First-principles data

TiGeSi (C2/c), (001) surface, 4.3 Å film / r2SCAN+rVV10 / DOS within ~0.2 eV of E_F: 0.690 states/eV per atom